Computed values

Formula	Space group	System	Theory	Remark	Result	measured
Ti2FePtSb2	I-42d, No. 122	-	DFT-r2SCAN	-	mean atomic volume 18.3 Å3/atom	-
ordered In0.5Al0.5P0.5Sb0.5	R3m, No. 160	neutral P vacancy defect (Vac_P) (next to 3 Al and 1 In), 32-atom supercell	DFT-HSE06	-	calculated E_LUMO − E_HOMO 0.000 eV	-
MnFeAs	P-62m, No. 189	-	DFT-PBEsol	-	near-Fermi-level density of states (DOS, window half-width ≈ 0.2 eV) 0.552 states/eV per atom; spin polarisation of the electronic states near the Fermi level -65.20 %; maximum spin magnetic moment on a single atom 2.962 μB	MnFeAs (Cu2Sb type, P4/nmm): ordered moment = 3.6 μB (for Mn, M(II) site, mainly Mn)
Pt6Ni2Al	C2/m	(001) surface, 7.7 Å film	r²SCAN+rVV10	doubtful: it includes the strain energy of another functional's geometry	E_surf 2.71 J m⁻²	-
Au2Zn2Al	-	slab cut parallel to the (010) plane, ca. 14 Å thick, in the ordered crystal's own setting, outermost Au sites occupied by Cu	WC	doubtful: the cells may differ in a second way, such as a distortion that only some of them made, so their differences needn't come from the stated change	work function 4.46 eV	-
La3Cu2Zn7	C2/m, No. 12	(1 0 0) facet, film 4.4 angstroms in thickness	r²SCAN+SOC	-	near-Fermi-level density of states (DOS, window half-width ≈ 0.2 eV) 0.934 states/eV per atom	-
BaCaZnAs2	Cmc21	-	DFT-HSE06	-	calculated smallest direct gap 1.238 eV	-
CoNiCu6	P3m1, No. 156	-	DFT-PBEsol	without LO-TO splitting	ω_max(Γ) 281 cm⁻¹	-
Ag2SnTe3	Cc	-	DFT-r2SCAN	-	unit-cell edge length a 7.843 Å; unit cell dimension b 13.75 Å; unit-cell parameter c 7.885 Å; β angle of the conventional unit cell 108.6 deg	-
ordered In0.4Al0.6P0.4As0.6	C2, No. 5	(1 0 0) facet, film 4.5 angstroms in thickness	DFT-PBEsol	-	work function 4.91 eV	-
AgBi3O4Br2	Amm2, No. 38	(1 1 0) facet, film 3.9 angstroms in thickness	DFT-r2SCAN	doubtful: it includes the strain energy of another functional's geometry	E_surf 0.51 J m⁻²	-
MnAu5In	P4/mmm, No. 123	Sn on the In site (Sn_In), 1 in every 4 substituted	TM	-	near-Fermi-level density of states (DOS, window half-width ≈ 0.4 eV) 0.429 states/eV per atom; spin polarisation of the electronic states near the Fermi level -23.31 %; net spin magnetic moment per cell 17.83 μB; maximum spin magnetic moment on a single atom 4.139 μB	-
CuSbTe	Pnma, No. 62	Zn on the Cu site (Zn_Cu), 1 in every 8 substituted	MACE-MPA-0 (machine-learned potential)	-	energy of substitution -0.32 eV	-
TiNi2Si3	I4/mmm	Cu substituting for Ni (5-fold site), 1 in 16	DFT-r2SCAN	-	unit-cell edge length a 3.718 Å; unit-cell parameter c 23.15 Å; avg. dopant–NN distance (5 neighbors) 2.237 Å; volumetric strain based on volume per atom 0.367 %	-
Fe4PtNi	Pmmm	-	DFT-r2SCAN	doubtful: it relaxed to a cell whose proportions differ from the given one's by over 8%; without LO-TO splitting	ω_max(Γ) 296 cm⁻¹	-
Sc3Hf2ZrN6	C2/m, No. 12	neutral Sc-on-Hf antisite defect (Sc_Hf), 36-atom cell, chemical potentials of the pure elements	r²SCAN+SOC	doubtful: it includes the strain energy of another functional's geometry	defect formation energy -0.69 eV	-
TaV2SnS8	P2/m	-	BEEF-vdW	-	net magnetic moment μ 0.22 μB/atom	-
TeSe2	-	neutral Se vacancy defect (Vac_Se) in a sheet, 36-atom supercell	DFT-r2SCAN	doubtful: the cells may differ in a second way, such as a distortion that only some of them made, so their differences needn't come from the stated change	electron affinity 4.56 eV	-
KRuTeO6	P312, No. 149	-	DFT-HSE06	not the ground state	maximum spin magnetic moment on a single atom 1.804 μB	-
KPbF2Br	Cmcm, No. 63	(1 0 0) facet, film 8.9 angstroms in thickness	DFT-PBEsol	-	E_surf 0.31 J m⁻²	-
ordered In0.4Al0.6P0.2Sb0.8	Imm2, No. 44	-	TASK	-	calculated largest eigenvalue gap in the neighborhood of the Fermi level 1.181 eV; calculated E_LUMO − E_HOMO 1.181 eV	-
Zr3SiO8	I-42m	N substituting for O (4-fold site), 1 in 32	DFT-HSE06	-	unit-cell edge length a 4.971 Å; unit-cell parameter c 10.38 Å; mean shortest interatomic distance from the doping site 1.739 Å; volumetric strain based on volume per atom 0.349 %	-
ordered GeHf0.5Ti0.5O3	R3m, No. 160	-	DFT-PBEsol	-	lowest zone-centre optic mode frequency (negative when imaginary) 82.60 cm⁻¹	-
CsGeTaS5	P-1, No. 2	(1 0 0) facet, film 13.2 angstroms in thickness	DFT-HSE06	-	electron affinity 3.64 eV	-